{"compound": "Zr2TiSe6", "space_group": "C2/m", "method": "r²SCAN+D3(BJ)", "ΔH_f [eV/atom]": -1.47}
{"compound": "W2RuNi2Si4", "space_group": "P3m1", "method": "SevenNet-0 (machine-learned potential)", "remark": "doubtful: it relaxed to a cell whose proportions differ from the given one's by over 8%", "ΔH_f [eV/atom]": -0.16}
{"compound": "Zr8Ga2BC", "space_group": "P422", "method": "LDA", "ΔH_f [eV/atom]": -0.41}
{"compound": "Cu2CdSiTe4", "space_group": "Pmn2_1", "method": "SevenNet-l3i5+D3(BJ) (machine-learned potential)", "ΔH_f [eV/atom]": -0.11}
{"compound": "Fr2KAlCl6", "space_group": "Fm-3m", "method": "PBEsol", "ΔH_f [eV/atom]": -1.88}
{"compound": "In3AlSb2As2", "space_group": "Amm2", "method": "LAK", "remark": "doubtful: it includes the strain energy of another functional's geometry", "ΔH_f [eV/atom]": -0.33}
{"compound": "PtSnTe", "space_group": "Pca2_1", "method": "r²SCAN+SOC", "remark": "doubtful: it includes the strain energy of another functional's geometry", "ΔH_f [eV/atom]": -0.54}
{"compound": "PH4I", "space_group": "P4/nmm", "system": "ultrathin sheet, 1 layer thick", "method": "vdW-DF-C09", "ΔH_f [eV/atom]": -0.07}
{"compound": "CoTeI", "space_group": "P2_1/m", "method": "SevenNet-0 (machine-learned potential)", "remark": "doubtful: it includes the strain energy of another functional's geometry", "ΔH_f [eV/atom]": -0.18}
{"compound": "Cs2TiClBr5", "space_group": "I4mm", "method": "r²SCAN", "ΔH_f [eV/atom]": -1.93}
{"compound": "Mg8SeTe7", "space_group": "Pmm2", "method": "BLYP", "ΔH_f [eV/atom]": -1.12}
{"compound": "Zr6C2N", "space_group": "P4_2/mnm", "method": "BEEF-vdW", "remark": "doubtful: it includes the strain energy of another functional's geometry", "ΔH_f [eV/atom]": -0.82}
{"compound": "Cr2WPt", "space_group": "Ama2", "method": "optB86b-vdW", "remark": "doubtful: it includes the strain energy of another functional's geometry", "ΔH_f [eV/atom]": 0.01}
{"compound": "CoCu5Al4", "space_group": "C2/m", "method": "PBEsol", "ΔH_f [eV/atom]": -0.17}
{"compound": "TaVMo", "space_group": "Imma", "method": "BLYP", "remark": "doubtful: it includes the strain energy of another functional's geometry", "ΔH_f [eV/atom]": -0.09}
{"compound": "TaPt2Pd", "space_group": "Pmmn", "method": "LDA", "remark": "doubtful: it includes the strain energy of another functional's geometry", "ΔH_f [eV/atom]": -0.71}
{"compound": "YSc3Al4O12", "space_group": "Pm", "method": "PBEsol", "ΔH_f [eV/atom]": -3.37}
{"compound": "WAg", "space_group": "Cmme", "method": "MACE-MPA-0 (machine-learned potential)", "ΔH_f [eV/atom]": 0.34}
{"compound": "Sc5Te3", "space_group": "P63/mcm", "method": "SOGGA", "ΔH_f [eV/atom]": -0.94}
{"compound": "TaW3S2Se6", "space_group": "P-6m2", "method": "mBEEF", "remark": "doubtful: it includes the strain energy of another functional's geometry", "ΔH_f [eV/atom]": -0.58}
{"compound": "TbNi2P2", "space_group": "I4/mmm", "method": "r²SCAN", "remark": "doubtful: it includes the strain energy of another functional's geometry", "ΔH_f [eV/atom]": -1.07}
{"compound": "Sc2HfP2", "space_group": "P4/mbm", "method": "PBEsol", "ΔH_f [eV/atom]": -1.28}
{"compound": "Ge6SnSe8", "space_group": "R-3", "system": "ultrathin sheet, 1 layer thick", "method": "rVV10", "ΔH_f [eV/atom]": -0.09}
{"compound": "Hf6HgBiPb", "space_group": "P-6", "method": "PBEsol", "ΔH_f [eV/atom]": -0.12}
{"compound": "CaRhAsF", "space_group": "P4/nmm", "method": "r²SCAN", "ΔH_f [eV/atom]": -2.14}
{"compound": "ordered Ge0.375Si0.625", "space_group": "I-42m", "method": "OFR2", "remark": "doubtful: it includes the strain energy of another functional's geometry", "ΔH_f [eV/atom]": 0.01}
{"compound": "Sr3Pd4Bi2Sb2", "space_group": "P-3m1", "method": "HSE06", "ΔH_f [eV/atom]": -0.85}
{"compound": "ordered In0.625Ga0.375S", "space_group": "Cm", "method": "LDA", "remark": "doubtful: it includes the strain energy of another functional's geometry", "ΔH_f [eV/atom]": -0.67}
{"compound": "Cu2Ga4P2Se3S", "space_group": "C2", "method": "PBEsol", "ΔH_f [eV/atom]": -0.46}
{"compound": "BiSb5SeTe8", "space_group": "Cm", "method": "r²SCAN+rVV10", "remark": "doubtful: it includes the strain energy of another functional's geometry", "ΔH_f [eV/atom]": -0.16}
{"compound": "SrMnTeO6", "space_group": "P312", "method": "r²SCAN+rVV10", "remark": "doubtful: it includes the strain energy of another functional's geometry", "ΔH_f [eV/atom]": -2.11}
{"compound": "ordered Hf0.5Zr0.5Se5", "space_group": "Amm2", "method": "r²SCAN+D3(BJ)", "ΔH_f [eV/atom]": -0.77}